According to transition-state theory on RPBE//r2SCAN+rVV10, the ligand transfer F* + Zn(CH3)2 → CH3* + ZnF(CH3), which hands CH3 to a top Si atom (originally bonded to 3 O and 1 F) on α-cristobalite SiO2(101) with 4.9 F per nm² (1.63 nm² cell) (remark: r2SCAN+rVV10 missed its lab check on barriers) has a log10 of the reaction rate per free site (s⁻¹) from the gas at 1 Torr and 150 °C of -20.9, a log10 of the reaction rate per free site (s⁻¹) from the gas at 1 Torr and 250 °C of -16.7 and a log10 of the reaction rate per free site (s⁻¹) from the gas at 1 Torr and 350 °C of -13.9.
According to transition-state theory on rev-vdW-DF2//r2SCAN+rVV10, the reaction BCl3(g) + H* → BCl2* + HCl(g) (exchange with a surface group; the two bonds swap partners) at a surface Si atom at a step's edge on H-terminated Si(001)-(2×1) stepped surface whose SB step edges are not rebonded (periodic surface cell, 4.73 nm²) (remark: not checked against measurements) has a log10 of the reaction rate per free site in s⁻¹ from the gas at 1 Torr and 400 °C of -10.2, a log10 of the reaction rate per free site in s⁻¹ from the gas at 1 Torr and 600 °C of -7.3, a log10 of the reaction rate per free site in s⁻¹ from the gas at 1 Torr and 800 °C of -5.5, a log10 of the reaction rate per free site in s⁻¹ from the gas at 1 Torr and 1000 °C of -4.2, a base-10 logarithm of the rate constant (s⁻¹) at 400 °C, with the adsorbed state as the initial state of -1.7 and a base-10 logarithm of the rate constant (s⁻¹) at 600 °C, with the adsorbed state as the initial state of 1.5.
According to transition-state theory on r2SCAN+rVV10, the reaction PH3(g) + Cl* → PH2* + HCl(g) (exchange with a surface group; the two bonds swap partners) at a surface Ge atom next to Si on Cl-covered Si(001)-2×1 (2.36 nm² cell) (remark: not checked against measurements) has a log10 of the reaction rate per free site in s⁻¹ from the gas at 1 Torr and 400 °C of -2.0, a log10 of the reaction rate per free site in s⁻¹ from the gas at 1 Torr and 600 °C of -1.0, a log10 of the reaction rate per free site in s⁻¹ from the gas at 1 Torr and 800 °C of -0.3 and a log10 of the reaction rate per free site in s⁻¹ from the gas at 1 Torr and 1000 °C of 0.2.